The etch step (*Si)2(*SiH)SiH + HBr(g) → (*Si)2(*SiH)SiBr + H2(g) (HBr replacing H) on (2×1)-reconstructed Si(100) carrying one H on every dimer atom (1.18 nm² cell) was studied in rev-vdW-DF2//r2SCAN+rVV10 (remark: r2SCAN+rVV10 missed its lab check on barriers), where its energy barrier from the adsorbed state equals 1.06 eV, its ETS relative to the separated reactants equals 0.88 eV, its reverse barrier height referenced to the adsorbed products equals 1.85 eV and its overall energy barrier, desorption included (largest energy rise from any state to any later state) equals 1.06 eV.
The reaction C2H4(g) → C2H4* (addition to dangling bonds; one C atom bonds to each site) at the two atoms of one dimer (bare Ge and bare Ge) on otherwise H-covered Si(001)-2×1 (2.36 nm² cell) was studied in r2SCAN+rVV10 (remark: this method missed its lab check on barriers), where its energy barrier measured from the adsorbed state equals 0.29 eV, its TS energy vs. separated reactants equals -0.41 eV and its reverse barrier equals 1.19 eV.
Within optB88-vdW//r2SCAN+rVV10, the reaction C3H9Si* + H2O → C3H10OSi + H* at a full inhibitor layer of (dimethylamino)trimethylsilane (bound by SiMe3(NMe2) + H* → SiC3H9* + C2H7N; 2.8 per nm²) on amorphous SiO2 with 4.1 OH per 100 Å² of surface (1.45 nm² cell) (remark: r2SCAN+rVV10 missed its lab check on layers' densities and losses; one patch of a glass that a learned potential made; the slab has a lower form) is found to have a reaction barrier from the adsorbed state of 1.71 eV, an apparent activation energy relative to the separated reactants of 1.14 eV, a reaction energy before product desorption, relative to the separated reactants of -0.18 eV, a ΔE_rxn (separated reactants → separated products) of 0.51 eV and a desorption energy of the gaseous by-product of 0.69 eV.